## cubic Ta (Im-3m, #229), chromium interstitial defect
optB86b-vdW on r2SCAN geometries results
remark: not checked against measurements
heat of solution of Cr from bulk chromium: 3.69 eV

## hexagonal Ti2AlC (P63/mmc, #194), iron on the carbon site
optB86b-vdW on r2SCAN geometries results
remark: not checked against measurements
solution energy of Fe relative to bulk Fe and diamond: 4.83 eV

## tetragonal Ta4N5 (I4/m, #87), niobium interstitial defect
optB86b-vdW on r2SCAN geometries results
remark: not checked against measurements
heat of solution of Nb from bulk niobium: 0.24 eV

## trigonal V2N (P-31m, #162), zinc interstitial defect
optB86b-vdW on r2SCAN geometries results
remark: not checked against measurements
heat of solution of Zn from bulk zinc: 5.12 eV

## Mo_i in amorphous GeS2, q = +2, midgap Fermi level, mean over the most stable site in each supercell
PBEsol on r2SCAN geometries results
remark: not checked against measurements; a learned potential made the glass; the guest binds to a flaw of the glass in some cells; charge or spin leaves the guest in some cells; an electronic state is unsure
heat of solution relative to bulk Mo: 1.52 eV
dissolution energy with respect to a free Mo atom: -5.60 eV

## one Y atom inserted into a silicon-rich a-SiN:H network containing 13% hydrogen, q = +1, midgap Fermi level, mean over the most stable site in each supercell
PBEsol on r2SCAN geometries results
remark: not checked against measurements; the glass is a bond-switching model
heat of solution relative to bulk Y: -1.28 eV
dissolution energy with respect to a free Y atom: -5.89 eV

## orthorhombic RhSi (Pnma, #62), molybdenum on the silicon site, chemical-potential range limited by precipitation of the pure elements or by vacancies forming spontaneously, without other compounds as competing phases
PBEsol on r2SCAN geometries results
remark: not checked against measurements
defect formation energy of dissolved Mo, Rh-rich chemical potentials, bulk Mo reference: 2.06 eV
defect formation energy of dissolved Mo, Si-rich chemical potentials, bulk Mo reference: 3.83 eV

## cubic Pt (Fm-3m, #225), P–vacancy complex, relative to the vacancy-free host, P adjacent to 8 Pt, PH3 as P source and H2 as by-product
r2SCAN+rVV10 on rescaled r2SCAN geometries results
remark: not checked against measurements; run without spin, though r2SCAN would give the crystal moments
dissolution energy neglecting zero-point vibrations: -0.10 eV
solution energy including r2SCAN zero-point energy: -0.30 eV

## TiSi2O6 (amorphous), one CH4 molecule, guest in the most stable position of one cell, its centre 3.04 Å from the nearest atom of the empty glass, nearest guest–host pair H–O at 2.56 Å
r2SCAN on r2SCAN+rVV10 geometries results
remark: not checked against measurements; a learned potential made the glass
incorporation energy relative to the isolated gas species (negative if bound): -0.05 eV

## cubic Ni3Si (Pm-3m, #221), tin interstitial defect
RPBE on r2SCAN geometries results
remark: not checked against measurements; a lower, disordered structure isn't counted; it pushes an atom of Ni off its site
heat of solution of Sn from bulk tin: 4.59 eV

## Co (P63/mmc), interstitial F, ferromagnetic, most stable site, F taken from HF with release of H2
r2SCAN on rescaled RPBE geometries results
remark: not checked against measurements; this functional tends to overestimate metals' moments
dissolution energy neglecting zero-point vibrations: 3.79 eV
ZPE-corrected solution energy (ZPE from RPBE): 3.76 eV

## IrSi (Pnma), Co on Ir's site, rich limits set by the pure elements or spontaneous vacancies, ignoring other compounds
RPBE on r2SCAN geometries results
remark: not checked against measurements
defect formation energy of dissolved Co, Ir-rich chemical potentials, bulk Co reference: 0.42 eV
defect formation energy of dissolved Co, Si-rich chemical potentials, bulk Co reference: -0.90 eV

## tetragonal Ta4N3 (I4/mmm, #139), magnesium on the tantalum site, B1-derived structure with ordered vacancies, energetically preferred inequivalent site
r2SCAN meta-GGA results
remark: not checked against measurements; the ideal crystal is unstable in this method
Mg impurity formation energy, referenced to bulk Mg and bulk Ta: -0.27 eV

## Co_i in amorphous Al3O3N, defect charge 0, energetically preferred site of each cell, arithmetic mean over cells
r2SCAN+rVV10 on r2SCAN geometries results
remark: not checked against measurements; a learned potential made the glass
heat of solution relative to bulk Co: 2.62 eV
dissolution energy with respect to a free Co atom: -2.27 eV

## hexagonal VSi2 (P6222, #180), V_Si–C complex, C neighbouring 5 Si and 5 V, vacancy creation included, C dissolved from diamond, Si removed to its elemental phase
r2SCAN+rVV10 on rescaled r2SCAN geometries results
remark: not checked against measurements
dissolution energy neglecting zero-point vibrations: 3.25 eV

## hexagonal TaSi2 (P6222, #180), gallium on the silicon site
RPBE on r2SCAN geometries results
remark: not checked against measurements
Ga impurity formation energy, referenced to bulk Ga and bulk Si: 0.38 eV

## Y_i in amorphous TiSi, relaxed from the largest voids, site-averaged
RPBE on r2SCAN geometries results
remark: not checked against measurements; a learned potential made the glass
heat of solution relative to bulk Y: 0.06 eV

## cubic HfN (Fm-3m, #225), antimony on the nitrogen site
PBEsol on r2SCAN geometries results
remark: not checked against measurements
solution energy of Sb relative to bulk Sb and N2: 10.22 eV

## Rh_i in amorphous Y2Si2O7, q = +1, midgap Fermi level, mean over the most stable site in each supercell
PBEsol on r2SCAN geometries results
remark: not checked against measurements; a learned potential made the glass
heat of solution relative to bulk Rh: 2.57 eV
dissolution energy with respect to a free Rh atom: -4.11 eV

## cubic CoSi2 (Fm-3m, #225), rhodium on the silicon site, chemical-potential range limited by precipitation of the pure elements or by vacancies forming spontaneously, without other compounds as competing phases
RPBE on r2SCAN geometries results
remark: not checked against measurements
defect formation energy of dissolved Rh, Co-rich chemical potentials, bulk Rh reference: 0.03 eV
defect formation energy of dissolved Rh, Si-rich chemical potentials, bulk Rh reference: 0.65 eV

## cubic PtAl2 (Fm-3m, #225), potassium on the platinum site, chemical-potential range limited by precipitation of the pure elements or by vacancies forming spontaneously, without other compounds as competing phases
optB86b-vdW on r2SCAN geometries results
remark: not checked against measurements
defect formation energy of dissolved K, Pt-rich chemical potentials, bulk K reference: 5.51 eV
defect formation energy of dissolved K, Al-rich chemical potentials, bulk K reference: 2.85 eV

## orthorhombic TiSi2 (Cmcm, #63), argon interstitial defect, lowest-energy site, Ar coordinated by 2 Ti and 7 Si, host Si atoms pushed off their lattice sites, referenced to Ar gas
r2SCAN meta-GGA results
remark: not checked against measurements; the lowest interstitial has a host atom off its site, which may take a high barrier to reach; the small cell strains the interstitial, raising its energy
dissolution energy neglecting zero-point vibrations: 10.79 eV
ZPE-corrected solution energy: 10.84 eV

## amorphous GeS2, one triplet O2 molecule, at one cell's lowest site, centred 3.28 Å from the nearest atom of the undisturbed glass, closest contact O to S 3.15 Å
PBE0-D3(BJ) on r2SCAN+rVV10 geometries results
remark: not checked against measurements; a learned potential made the glass; the search can miss sites where the gas takes an electron or reacts
incorporation energy relative to the isolated gas species (negative if bound): -0.17 eV

## HfB2 (P6/mmm), interstitial Cl, most stable site, Cl next to 2 B, Cl taken from HCl with release of H2
r2SCAN meta-GGA results
remark: not checked against measurements
dissolution energy neglecting zero-point vibrations: 13.30 eV
ZPE-corrected solution energy: 13.35 eV

## single Fe impurity atom in fluorosilicate glass (FSG) (SiOF) with 7% F, defect charge 0, energetically preferred site of each cell, arithmetic mean over cells
r2SCAN meta-GGA results
remark: not checked against measurements; the glass is a bond-switching model
heat of solution relative to bulk Fe: 3.51 eV
dissolution energy with respect to a free Fe atom: -1.12 eV

## hexagonal TaB2 (P6/mmm, #191), beryllium on the boron site
r2SCAN meta-GGA results
remark: not checked against measurements; the ideal crystal is unstable in this method
Be impurity formation energy, referenced to bulk Be and bulk B: -0.32 eV

## hexagonal TaN (P-6m2, #187), yttrium on the tantalum site
RPBE on r2SCAN geometries results
remark: not checked against measurements
Y impurity formation energy, referenced to bulk Y and bulk Ta: 1.47 eV

## amorphous Ga2O3, one Kr atom, at one cell's lowest site, centred 0.7 Å from the nearest atom of the undisturbed glass, closest contact Kr to O 2.74 Å
PBE0-D3(BJ) on r2SCAN+rVV10 geometries results
remark: not checked against measurements; a learned potential made the glass; bonds of the glass change
incorporation energy relative to the isolated gas species (negative if bound): 1.65 eV

## cubic RuSi (Pm-3m, #221), gallium on the silicon site, chemical-potential range limited by precipitation of the pure elements or by vacancies forming spontaneously, without other compounds as competing phases
RPBE on r2SCAN geometries results
remark: not checked against measurements; may not be converged with the cell's size
defect formation energy of dissolved Ga, Ru-rich chemical potentials, bulk Ga reference: -0.18 eV
defect formation energy of dissolved Ga, Si-rich chemical potentials, bulk Ga reference: 0.29 eV

## W_i in amorphous HfO2, q = +6, midgap Fermi level, mean over the most stable site in each supercell
HSE06 on r2SCAN geometries results
remark: not checked against measurements; a learned potential made the glass
dissolution energy with respect to a free W atom: -6.77 eV

## TiN (Fm-3m), Os on N's site, rich limits set by the pure elements or spontaneous vacancies, ignoring other compounds
r2SCAN meta-GGA results
remark: not checked against measurements
defect formation energy of dissolved Os, Ti-rich chemical potentials, bulk Os reference: 6.64 eV
defect formation energy of dissolved Os, N-rich chemical potentials, bulk Os reference: 8.86 eV

## tetragonal CuAl2 (I4/mcm, #140), rhenium on the aluminum site, chemical-potential range limited by precipitation of the pure elements or by vacancies forming spontaneously, without other compounds as competing phases
optB86b-vdW on r2SCAN geometries results
remark: not checked against measurements
defect formation energy of dissolved Re, Cu-rich chemical potentials, bulk Re reference: 0.96 eV
defect formation energy of dissolved Re, Al-rich chemical potentials, bulk Re reference: 1.20 eV